Computed values

A neutral Cu interstitial in Ba3AlAs3 (space group Cmce) (28-atom cell, from the pure elements) was studied in r2SCAN (remark: doubtful: it includes the strain energy of another functional's geometry), where its ΔE_f equals 1.44 eV.

A neutral vacant Pd site (VPd) in cubic NaPd3O4 (space group Pm-3n) (32-atom cell, from the pure elements) was studied in PET-MAD-S 1.6 (machine-learned potential), where its ΔE_f equals 3.26 eV.

The neutral H interstitial (H_i) in theta-alumina (60-atom cell, O-rich) was studied in SevenNet-0 (machine-learned potential), where its ΔE_f equals 0.81 eV.

A neutral vacant N site (VN) in hexagonal HfZrN2 (space group P-6m2) (36-atom cell, from the pure elements) was studied in LDA (remark: doubtful: it includes the strain energy of another functional's geometry), where its ΔE_f equals 4.69 eV.

Within PBEsol+D3, a neutral Ge-on-Si antisite (GeSi) (next to 4 C) in rhombohedral Si2CGe (space group R3m) (32-atom cell, from the pure elements) (remark: doubtful: it includes the strain energy of another functional's geometry) is found to have a ΔE_f of 0.80 eV.

Within PBE, a neutral P interstitial (P_i) in triclinic In8PSb7 (space group P1) (32-atom cell, from the pure elements) (remark: doubtful: it includes the strain energy of another functional's geometry) is found to have a ΔE_f of 2.18 eV.

The neutral B interstitial (B_i) in hexagonal ZrNbN2 (space group P-6m2) (36-atom cell, from the pure elements) was studied in PET-MAD-S 1.6 (machine-learned potential), where its ΔE_f equals 4.07 eV.

A neutral Sn interstitial (Sn_i) in trigonal SnSSe (space group P-3m1) (24-atom cell, from the pure elements) was studied in PBE+D3(BJ), where its ΔE_f equals 0.39 eV.